When RbScGeCl6 (No. 149) (-1.5% biaxial strain in the (10-10) plane) is calculated with r²SCAN, the atomic volume is 31.1 Å³ per atom.